r²SCAN predicts that a largely disordered Tl3Ti/a-HfO2 stack, with 7 O/nm² at the interface (remark: a learned potential made the glass; this method failed its lab check) has an effective work function (EWF) of 4.389 eV.

r²SCAN predicts that a largely disordered HfLa/a-ZrO2 stack, with 2 O/nm² at the interface (remark: a learned potential made the glass; this method failed its lab check) has an effective work function (EWF) of 3.444 eV.

r²SCAN predicts that a crystalline PtV/a-Al2O3 stack (remark: a learned potential made the glass; this method failed its lab check) has an effective work function (EWF) of 4.717 eV.

r²SCAN predicts that a largely disordered CdPt/a-HfSiO4 stack, with 7 O/nm² at the interface (remark: a learned potential made the glass; this method failed its lab check) has an effective work function (EWF) of 5.807 eV.

r²SCAN gives largely disordered Zn3Os on amorphous HfO2 with 4.5 O/nm² between them (remark: a learned potential made the glass; this method failed its lab check) an effective work function (EWF) of 4.530 eV.

r²SCAN gives a crystalline Pt3Mg/a-Al2O3 stack (remark: a learned potential made the glass; this method failed its lab check) an effective work function (EWF) of 5.379 eV.

r²SCAN predicts that a crystalline Cr3V/a-ZrO2 stack, with 7 O/nm² at the interface (remark: a learned potential made the glass; this method failed its lab check) has an effective work function (EWF) of 4.247 eV.

r²SCAN predicts that a tricopper antimonide/a-Al2O3 stack (remark: a learned potential made the glass; this method failed a lab check: effective work function on HfO₂) has an effective work function (EWF) of 4.397 eV.

r²SCAN gives a FePb/a-SiO2 stack (remark: a learned potential made the glass) an effective work function (EWF) of 4.006 eV, a metal work function after separation from the dielectric of 3.933 eV and an ideal work of separation with unrelaxed surfaces of 0.067 J m⁻².

r²SCAN predicts that a CaLu/a-Al2O3 stack (remark: a learned potential made the glass; this method failed a lab check: effective work function on HfO₂) has an effective work function (EWF) of 3.251 eV.

r²SCAN gives a crystalline tantalum carbide/a-HfSiO4 stack (remark: a learned potential made the glass; this method failed its lab check) an effective work function (EWF) of 4.278 eV.

r²SCAN gives a Ba3Pb/a-SiO2 stack (remark: a learned potential made the glass) an effective work function (EWF) of 2.707 eV and a metal work function after separation from the dielectric of 2.277 eV.

r²SCAN predicts that a PbPt/a-SiO2 stack (remark: a learned potential made the glass) has an effective work function (EWF) of 3.836 eV, a metal work function after separation from the dielectric of 3.814 eV and an ideal work of separation with unrelaxed surfaces of 0.079 J m⁻².

r²SCAN predicts that a Ta3Ru/a-HfO2 stack (remark: a learned potential made the glass; this method failed a lab check: effective work function on HfO₂) has an effective work function (EWF) of 3.826 eV.

r²SCAN predicts that an AgCu/a-HfO2 stack (remark: a learned potential made the glass; this method failed a lab check: effective work function on HfO₂) has an effective work function (EWF) of 3.935 eV.

r²SCAN predicts that a WZr/a-ZrO2 stack (remark: a learned potential made the glass; this method failed a lab check: effective work function on HfO₂) has an effective work function (EWF) of 3.729 eV.

r²SCAN predicts that largely disordered HfPt on amorphous HfO2 (remark: a learned potential made the glass; this method failed its lab check) has an effective work function (EWF) of 3.737 eV.

r²SCAN predicts that a BaW/a-Al2O3 stack (remark: a learned potential made the glass; this method failed a lab check: effective work function on HfO₂) has an effective work function (EWF) of 3.326 eV.

r²SCAN predicts that a crystalline molybdenum mononitride/a-HfO2 stack, with 2 O/nm² at the interface (remark: a learned potential made the glass; this method failed its lab check) has an effective work function (EWF) of 4.558 eV.

r²SCAN gives an AlSc/a-HfSiO4 stack (remark: a learned potential made the glass; this method failed a lab check: effective work function on HfO₂) an effective work function (EWF) of 3.730 eV.

r²SCAN predicts that La3Ti on amorphous Al2O3 (remark: a learned potential made the glass; this method failed a lab check: effective work function on HfO₂) has an effective work function (EWF) of 3.414 eV.

r²SCAN predicts that an In3Co/a-ZrO2 stack (remark: a learned potential made the glass; this method failed a lab check: effective work function on HfO₂) has an effective work function (EWF) of 3.983 eV.

r²SCAN predicts that a crystalline Ta3AlN4/a-HfO2 stack, with 2 O/nm² at the interface (remark: a learned potential made the glass; this method failed its lab check) has an effective work function (EWF) of 4.403 eV.

r²SCAN gives a largely disordered PbRu/a-HfO2 stack, with 7 O/nm² at the interface (remark: a learned potential made the glass; this method failed its lab check) an effective work function (EWF) of 4.883 eV.

r²SCAN predicts that a crystalline NbYN2/a-Al2O3 stack (remark: a learned potential made the glass; this method failed its lab check) has an effective work function (EWF) of 3.124 eV.

r²SCAN predicts that a BeTa/a-HfO2 stack (remark: a learned potential made the glass; this method failed a lab check: effective work function on HfO₂) has an effective work function (EWF) of 3.683 eV.

r²SCAN predicts that Al3Hf on amorphous Al2O3 (remark: a learned potential made the glass; this method failed a lab check: effective work function on HfO₂) has an effective work function (EWF) of 3.638 eV.

r²SCAN predicts that a crystalline Ir3Pt/a-HfSiO4 stack (remark: a learned potential made the glass; this method failed its lab check) has an effective work function (EWF) of 5.496 eV.

r²SCAN predicts that an Y3Sb/a-HfO2 stack (remark: a learned potential made the glass; this method failed a lab check: effective work function on HfO₂) has an effective work function (EWF) of 3.274 eV.

r²SCAN gives a crystalline IrV/a-ZrO2 stack, with 7 O/nm² at the interface (remark: a learned potential made the glass; this method failed its lab check) an effective work function (EWF) of 4.946 eV.

r²SCAN gives a Sr3Tc/a-SiO2 stack (remark: a learned potential made the glass) an effective work function (EWF) of 2.840 eV and a metal work function after separation from the dielectric of 2.506 eV.

r²SCAN gives a crystalline Ta3ScN4/a-Al2O3 stack (remark: a learned potential made the glass; this method failed its lab check) an effective work function (EWF) of 4.477 eV.